First-principles data

a single Ag adatom on W(211) by transition-state theory on RPBE with PBEsol's prefactor (remark: the same calculation in r2SCAN+rVV10 missed its lab check on barriers) => hop frequency per pathway in the second easiest direction at 25 °C 27000 s⁻¹, hop frequency per pathway in the second easiest direction at 100 °C 930000 s⁻¹, hop frequency per pathway in the second easiest direction at 250 °C 5.4e+07 s⁻¹, hop frequency per pathway in the second easiest direction at 400 °C 5.1e+08 s⁻¹
isolated Cl atom adsorbed on the bare (10-10) facet of wurtzite ZnO by transition-state theory on r2SCAN+rVV10 (remark: this method missed its lab check on barriers; may depend on the cell and k-mesh) => hop frequency per pathway in the second easiest direction at 25 °C 2e-06 s⁻¹, hop frequency per pathway in the second easiest direction at 100 °C 0.012 s⁻¹, hop frequency per pathway in the second easiest direction at 250 °C 250 s⁻¹, hop frequency per pathway in the second easiest direction at 400 °C 60000 s⁻¹
a single Pt adatom on Mo(211) by transition-state theory on RPBE with r2SCAN+rVV10's prefactor (remark: the same calculation in r2SCAN+rVV10 missed its lab check on barriers) => hop frequency per pathway in the second easiest direction at 25 °C 0.00041 s⁻¹, hop frequency per pathway in the second easiest direction at 100 °C 0.52 s⁻¹, hop frequency per pathway in the second easiest direction at 250 °C 1800 s⁻¹, hop frequency per pathway in the second easiest direction at 400 °C 170000 s⁻¹
Pd_1 on Ru(10-10) by transition-state theory on r2SCAN+rVV10 with PBEsol's prefactor (remark: this method missed its lab check on barriers; the slab's magnetism may be an artefact) => hop frequency per pathway in the second easiest direction at 25 °C 1.3e-08 s⁻¹, hop frequency per pathway in the second easiest direction at 100 °C 0.00015 s⁻¹, hop frequency per pathway in the second easiest direction at 250 °C 6.4 s⁻¹, hop frequency per pathway in the second easiest direction at 400 °C 2300 s⁻¹